First-principles data

- tetragonal Na2FrAsS4 (#121), biaxial ε_∥ = +2.25%, (100) plane: r²SCAN lowest optical-branch frequency at the BZ center (negative for an imaginary mode) 42.40 cm-1, one-third of the trace of the high-frequency dielectric tensor 3.500, mean long-wavelength refractive index 1.871
- CsCl-type AlIr, biaxial ε_∥ = +1.5%, (110) plane: HSE lowest optical-branch frequency at the BZ center (negative for an imaginary mode) 258.2 cm-1
- zinc-blende AlSb, shear strain of +0.75% between the [110] and [001] directions: PET-OMAD-S (machine-learned potential) lowest optical-branch frequency at the BZ center (negative for an imaginary mode) 308.8 cm-1
- tetragonal CaCsP (#129), biaxial ε_∥ = +0.5%, (001) plane: r²SCAN+D4 lowest optical-branch frequency at the BZ center (negative for an imaginary mode) 49.85 cm-1, one-third of the trace of the high-frequency dielectric tensor 5.264, mean long-wavelength refractive index 2.294, refractive index difference n_e − n_o -0.047